When an N atom (bonded to 2 C and Zr, and to Mo of the surface; one of 3 alike) of intact adsorbed ZrCp(NMe2)3 on (110) surface of molybdenum with a 2×1 superstructure of oxygen in threefold hollows at half-monolayer coverage (θ = 0.89 nm⁻²) is calculated with r²SCAN on r²SCAN+rVV10 geometries (remark: at best metastable, as a reacted form is lower), the initial-state Bader charge of N (no core hole) is -1.21 e, the atoms-in-molecules (AIM) charge on N with the core vacancy present and its charge counted is -1.18 e, the screening electrons gained by the adsorbate with the core hole (Bader count, which overstates charge transfer) is 0.56 and the range of initial-state N 1s core-level shifts among like atoms (max − min) is 0.21 eV.
We ran r²SCAN+rVV10 on the reaction O-H* + HfCl4 → O-HfCl3* + HCl at a full inhibitor layer of CF3COOH (bound by CF3COOH + OH* → C2O2F3* + H2O; 3.4 per nm²), less one molecule per cell, on amorphous SiO2 film surface with an areal OH density of 4.1/nm² (1.45 nm² periodic slab model) (remark: one patch of a glass that a learned potential made; the slab has a lower form) and found that its reacting H–Cl bond distance at the saddle point is 1.39 Å, its reacting Hf–O bond distance at the saddle point is 2.11 Å, its reacting O–H bond distance at the saddle point is 1.49 Å and its reacting Hf–Cl bond distance at the saddle point is 2.74 Å.
We ran ωB97M-V//r²SCAN+rVV10 on AlMe2Cl adsorbed on bare hexagonal La2O3(0001) (0.83 intact molecules per nm²) (remark: not checked against measurements; counts from the monomer, though the vapour can be largely dimers) and found that its adsorption energy, negative when adsorption is favourable is -2.90 eV.
When an extra Si atom in amorphous Ta4N5 (relaxed from the largest voids, mean over sites) is calculated with DFT-r2SCAN (remark: not checked against measurements; a learned potential made the glass; the glass settled further at some sites), the solution energy with bulk silicon as the reference state is 0.55 eV.
We ran rev-vdW-DF2 on an ordered monolayer of the amine C12H27N (R-NH2 → RNH2*, R = dodecyl) on bare W(110) (4.72 molecules per nm², 1 per cell) (remark: not checked against measurements) and found that its monolayer formation energy per molecule from the uncoated substrate and the vapor (negative values favorable) is -2.06 eV, its areal reaction energy ΔE/A (uncoated surface and gas as reference, ΔE < 0 favorable) is -9.7 eV/nm² and its surface work function prior to functionalisation is 5.07 eV.
When an O atom (neighbours Ga at 1.84 Å (which has 4 O), Zn at 2.01 Å (4 O), In at 2.10 Å (5 O); 2.46 Å from the defect) at an O vacancy (charge +2; the missing O was bonded to 2 In and 1 Zn; nearest metals In at 2.2 Å, Zn at 2.4 Å, In at 2.4 Å, In at 3.1 Å and Zn at 3.2 Å) in amorphous In-Ga-Zn oxide (In:Ga:Zn = 2:1:1) is calculated with DFT-r2SCAN (remark: not checked against measurements; a learned potential made the glass; without the cell's charged background, about 0.2 eV higher per unit of positive charge; with the core hole its sign may differ), the O 1s XPS binding energy shift (initial-state approximation) referenced to the mean of all O sites in the defect-free film is 0.17 eV and the defect-induced initial-state shift in the O 1s binding energy of the same atom is 0.46 eV.
When the aluminum recoil atom in aluminum(III) oxide (Al2O3) (corundum lattice, primary knock-on atom with 6 bonds to O, 190-atom simulation cell at 0 K, initial velocity roughly 3° off one bond, towards the bond partner, 3° from the direction of a bonded neighbour and 115° to the c axis, impact parameter 0.1 Å for the O atom 1.9 Å ahead, one run at a recoil energy of 39.1 eV) is calculated with DFT-r2SCAN (remark: not checked against measurements), the maximum potential energy along the trajectory relative to the perfect crystal is 28.08 eV.
We ran ωB97M-V//r²SCAN+rVV10 on the reaction [C2H3O2]* + HfCp2Me2 → Me* + [C2H3O2]Hf(C5H5)2Me* (HfCp2Me2 = bis(cyclopentadienyl)dimethylhafnium) at a full inhibitor layer of acetic acid (bound by AcOH + OH* → C2H3O2* + H2O; 6.7 per nm²), less one molecule per cell, on amorphous HfO2 with 6.7 OH per nm² (1.19 nm² cell) (remark: not checked against measurements; an unconfirmed saddle; one patch of a glass that a learned potential made) and found that its apparent barrier (transition state vs. separated reactants) is 0.64 eV and its activation barrier from the adsorbed state is 1.50 eV.
We ran DD-r²SCAN on a H interstitial next to La incorporated on the Hf sublattice (H_{i}–La_{Hf}) in monoclinic hafnium zirconate (HfZrO4) [Pc, no. 7] (alloy with ordered site occupancies, energetically preferred defect structure taken separately for each charge) (remark: not checked against measurements) and found that its charge-state -2 relaxation volume, Fermi level pinned to the valence band edge is 16.6 Å3, its V_rel (q = -2, E_F = CBM) is 12.2 Å3, its strain derivative of the defect formation energy, dE_f/dε, for biaxial tension in the (001) plane, q = -2, E_F at the VBM is -225 meV/% and its first derivative of the defect formation energy with respect to tensile strain, [100] uniaxial stress, q = -2, Fermi level pinned at the top of the valence band is -35 meV/%.
We ran DFT-r2SCAN on Zn_Hf near the a-HfO2/a-InGaZn4O7 interface (1.0 Å deep in the a-HfO2 layer measured from interface 1, bonded to 5 O) (remark: one site in one model; shallow levels aren't counted) and found that its equilibrium charge state for E_F = E_VBM of a-InGaZn4O7 is 2 e and its defect charge state with the Fermi level at the conduction band edge of amorphous InGaZn4O7 is -2 e.
We ran CCSD(T)//ωB97X-D3(BJ) on the gas-phase dissociative electron attachment e⁻ + NHiPr → MeCH=NH + CH3⁻ (parent molecule: isopropylaminyl radical) (remark: not checked against measurements) and found that its thermochemical threshold at 0 K is 0.61 eV.
We ran ωB97M-V//ωB97X-D3(BJ) on the gas-phase electron–ZrCl4(C2H4) collision process yielding the ZrCl3(C2H4)⁺ fragment ion, a neutral Cl atom and 2 free electrons (remark: not checked against measurements) and found that its thermochemical threshold at 0 K is 11.21 eV.
When gaseous WSCl4 (name: tetrachlorosulfidotungsten) is calculated with r²SCAN-D4//ωB97X-D3(BJ) (remark: not checked against measurements; an electronic state is unsure), the vertical ionization energy is 10.22 eV.
We ran PBE0-D3(BJ)//ωB97X-D3(BJ) on gaseous Mo(NCMe) (name: (acetonitrile)molybdenum) (remark: not checked against measurements; a ground state's spin is unsure) and found that its adiabatic electron affinity is 0.65 eV and its vertical detachment energy of the anion is 0.69 eV.
When the ligand transfer F* + Si(CH3)4 → CH3* + SiF(CH3)3, which hands CH3 to a top Ti atom (originally bonded to 4 O and 2 F) on (101) facet of anatase TiO2, fluorinated with 10.3 F per nm² (in-plane supercell area: 1.16 nm2) is calculated with r²SCAN+rVV10 (remark: this method missed its lab check on barriers), the activation energy from the adsorbed state is 1.99 eV, the energy of the transition state relative to the isolated reactants is 1.63 eV, the reverse activation barrier relative to the adsorbed products is 1.70 eV and the overall activation energy with desorption included, taken as the largest climb from any state to a later one is 1.99 eV.
We ran r²SCAN+rVV10//rev-vdW-DF2 on SiClN(CH3)2* → SiN(CH3)2* + Cl* on the Si-terminated TaSi2(10-12) surface (remark: not checked against measurements) and found that its surface reaction energy ΔE, each adsorbate in its own cell is -0.17 eV.